S<sub>5</sub>SeW<sub>2</sub>Zr (space group Cm, no. 8), +2.25% isotropic strain within the (001) plane; optPBE-vdW (remark: doubtful); energy relative to the unstrained cell 6.010 meV/atom
calcium magnesium phosphide (CaMg<sub>5</sub>P<sub>4</sub>) (space group P-3m1, no. 164), +2.4% isotropic strain within the (0001) plane; PBEsol; energy relative to the unstrained cell 10.01 meV/atom; mean in-plane stress, positive in tension 3.178 GPa